Computed values

free-standing (111) slab of nonpolar orthorhombic (Pbcn) HfO2 with 5 cation layers, clean surfaces, biaxial strain ε = -3%, indices of the 4.9 × 5.7 × 5.2 Å bulk cell by r2SCAN+rVV10 (remark: not checked against measurements; it may have no barrier to the lower form; only metastable) -> absolute in-plane polar displacement of the cations with respect to the anions at mid-film 0.167 Å, unsigned cation–anion polar displacement along the film normal at mid-thickness 0.012 Å
a free-standing (112) film of 8 cation layers cut from tetragonal (P42/nmc) Hf0.5Zr0.5O2, indexed on a 3.6 × 3.6 × 5.2 Å cell, Hf and Zr in alternate planes, at +3% biaxial strain, bare by r2SCAN+rVV10 (remark: not checked against measurements; it may have no barrier to the lower form; only metastable) -> absolute in-plane polar displacement of the cations with respect to the anions at mid-film 0.057 Å